Computed values

RuNiCu4Al6 (space group P4mm) / OFR2 / density of states within about 0.4 eV of the Fermi level 0.255 states/eV per atom
SrNiH6 (space group R-3m), (11-20) surface, 9.3 Å film / PBEsol / electron affinity 3.63 eV